Calculated properties

- HfO2 in P42/nmc, +1.8% shear strain between [001] and [110]: DFT (LDA) lowest optical phonon frequency at Γ (imaginary shown as negative) 103.6 cm^-1